DFT results

Q: What does rSCAN give for GeSi5N8 (F-43m) (at 4 GPa)?
A: The calculated band gap is 4.16 eV.

Q: What does r2SCAN meta-GGA give for CdHg5S2Se4 (P1)?
A: The longest distance from Se to its first shell of neighbours is 2.680 Å.

Task: estimate the DFT-LDA result for SrMgAgAl2 (Imm2, #44).
Answer: volume 22.1 Å³/atom

Q: What does DD-RSH-CAM give for MgHgSn2P4 (I-4, #82) (uniaxial [001] strain of +1.6%)?
A: The calculated smallest direct gap is 1.232 eV.

Q: What does vdW-DF2 give for La4CdNiO4 (Cmmm, #65)?
A: The volume is 23.5 Å³/atom.

Q: What does HSE06+D3(BJ) give for SnSiSe4 (P-1, #2)?
A: The calculated band gap is 0.64 eV.

Q: What does DFT (PBEsol) give for PtTiCuAl3 (Pmm2, #25)?
A: The bulk modulus is 122 GPa.

Q: What does HSE06+D3(BJ) give for C4F12P2 (P-1) (at 1.5 GPa)?
A: The calculated band gap is 5.05 eV.

Task: estimate the r2SCAN meta-GGA result for LaPt4Al3 (R-3m, #166) ((11-20) in-plane biaxial strain of +1.5%).
Answer: lattice constant c 27.32 Å, density 11.53 g/cm³, mean distance to the nearest neighbour 2.622 Å, shortest distance from Al to its first shell of neighbours 2.527 Å, longest distance from Al to its first shell of neighbours 2.752 Å and strain normal to the (11-20) plane -1.265 %

Q: What does PET-OMAD-S (machine-learned potential) give for rock-salt MgSe (Fm-3m) (-4.5% uniaxial strain along [111])?
A: The volume is 19.8 Å³/atom.

Q: What does SCAN+rVV10 give for TiPtGe (P6_3/mmc, #194) (remark: doubtful)?
A: The density of states within about 0.2 eV of the Fermi level is 0.622 states/eV per atom.

Q: What does DFT (PBEsol) give for Na2CdSnSTe3 (Cm, #8)?
A: The lowest optical phonon at the zone centre (negative if imaginary) is 43.50 cm⁻¹.

Task: estimate the DFT (PBEsol) result for K2SnCd2Te4 (C2/m, #12).
Answer: shear modulus (Hill average) 11.06 GPa, Young's modulus (Hill average) 28.25 GPa, Poisson's ratio (Hill average) 0.277, longitudinal speed of sound in a polycrystal 2.654 km/s and transverse speed of sound in a polycrystal 1.473 km/s

Task: estimate the r2SCAN meta-GGA result for KNaCu2Se2 (P-3m1, #164) ((0001) in-plane biaxial strain of -2%).
Answer: calculated band gap 0.58 eV

Task: estimate the DFT (PBEsol) result for La2ZnCd3 (P-6m2, #187).
Answer: longitudinal speed of sound in a polycrystal 3.468 km/s, transverse speed of sound in a polycrystal 1.941 km/s and elastic Debye temperature 221.8 K

Task: estimate the r²SCAN+D3(BJ)-ATM result for RbScC2S6 (R-3, #148) (remark: doubtful: it includes the strain energy of another functional's geometry).
Answer: formation energy -0.63 eV/atom

Task: estimate the HSE06 hybrid DFT result for SrCa2In3Bi6 (C2/m).
Answer: calculated band gap 0.00 eV

Q: What does r²SCAN-L give for Pd4NiAu (P4/mmm, #123)?
A: The calculated band gap is 0.00 eV.

Task: estimate the r2SCAN meta-GGA result for M'-gadolinium orthotantalate.
Answer: formation energy -3.51 eV/atom

Task: estimate the RS-DDH result for GaAl4N5 (I-4) (at 5 GPa).
Answer: calculated band gap 5.05 eV

Task: estimate the HSE06 hybrid DFT result for PbVAsO6 (P312, #149).
Answer: calculated smallest direct gap 1.617 eV, hole mass (harmonic mean over directions) 0.599 m_e, shear modulus (Hill average) 46.91 GPa, Young's modulus (Hill average) 124.3 GPa, elastic constant C11 256.9 GPa and elastic constant C12 138.6 GPa

Task: estimate the AM05 result for Mg2TiGa (P4/mmm, #123).
Answer: formation energy -0.14 eV/atom

Q: What does DFT-LDA give for ZrTi3S8 (R-3m, #166) (remark: without LO-TO splitting)?
A: The highest zone-center phonon frequency is 378 cm-1.

Task: estimate the DFT (PBEsol) result for Zn3HgS2Se2 (C2, #5).
Answer: hole mass (harmonic mean over directions) 0.210 m_e, shear modulus (Hill average) 26.39 GPa, Young's modulus (Hill average) 70.01 GPa, highest zone-centre vibration of the computed cell 310.6 cm⁻¹, energy of mixing from Hg2SSe and Zn2SSe in the I-42d structure 8.451 meV/atom and Poisson's ratio (Hill average) 0.326